Crystal & System & Functional & Result \\
\hline
β-Si$_{3}$N$_{4}$(0001) (6.0 NH$_{2}$/nm², 6.0 NH/nm²) & N atom (in a molecule with no bond to the surface; bonded to C and Ta) of intact adsorbed Ta(NtBu)(NEt2)3, adsorbate coverage of 0.67 per nm² & r²SCAN on r²SCAN+rVV10 geometries & ground-state QTAIM charge of N -1.29 e; Bader charge on N in the core-hole state, including the charge of the hole -1.15 e; ΔN$_{Bader}$ of the adsorbate (core-hole state minus ground state, overestimates charge transfer) 0.05 \\
w-AlN & Ca-Sc pair (Ca$_{\mathrm{Al}}$–Sc$_{\mathrm{Al}}$), charge -1, atom: N with 2 Al at 1.82 Å, 1 Sc at 2.00 Å and 1 Ca at 2.20 Å, 2.0 Å from the defect & r2SCAN & N Bader charge q (ground state) -2.13 e; Bader charge difference Δq of N (defective minus pristine crystal) 0.27 e \\